Calculated properties

1. peroxide O-O bond arising from self-trapping of holes (net charge +2) in InGaZnO₄ glass cooled at 3 K ps⁻¹, on atoms within a few Å of an O site at the top of the valence band, originally bonded to Ga at 1.84 Å, Ga at 1.90 Å, Zn at 1.97 Å, In at 2.22 Å: HISS (remark: a learned potential made the glass; not checked against measurements, and a related check on crystals missed; one site in one model) transition level ε(2+/0) measured down from the CBM 2.24 eV, transition level ε(2+/0) measured from the VBM 1.35 eV